* Bi2InSbTe6 in Pm, sheet, 1 layer: PBE+D3(BJ) cleavage energy 0.46 J/m2
* AlAsNiPt in Pmn21, orthorhombic: PBE volume 15.2 Å³/atom
* MoSeTe in R3m, sheet, 2 layers: PBE+D3(BJ) (remark: doubtful) ionization energy 4.14 eV
* ordered NiGe0.625Si0.375 in Pm, monoclinic, Bi_Ge (site 5 of 5), 1 in 10: LDA density of states within about 0.4 eV of the Fermi level 0.356 states/eV per atom
* AuFe6Pt in P4/mmm, tetragonal, neutral Au_Fe (next to 8 Fe and 4 Pt), 32-atom cell, from the pure elements: PET-OMat-S (machine-learned potential) formation energy 0.25 eV
* Ta2Se3S in P3m1, neutral S vacancy, 24-atom cell: PBE+D3(BJ) mean outward shift of the defect site's first shell of neighbours -0.070 Å, largest shift of a host atom 0.104 Å
* Co5Fe in P-6m2, hexagonal, (11-20) face, 6.1 Å film: r²SCAN (remark: doubtful: it includes the strain energy of another functional's geometry) surface energy 2.31 J/m2
* MnP-type nickel germanide, (010) face, 5.2 Å film: r²SCAN density of states within about 0.4 eV of the Fermi level 0.541 states/eV per atom
* Ge3SSeTe in P3m1, trigonal: PBEsol (remark: without LO-TO splitting) highest zone-center phonon frequency 217 cm-1
* monoclinic sodium hydroxide in P21/m, monoclinic, (010) face, 8.4 Å film: HSE06@PBE electron affinity 1.38 eV
* cerium hexaboride in Pm-3m, cubic, (111) face, 4.7 Å film: LDA net magnetic moment 0.07 μB/atom
* ordered CdS0.5Se0.5 in P3m1, trigonal, (11-20) face, 4.3 Å film: PBE+D3(BJ) electron affinity 3.77 eV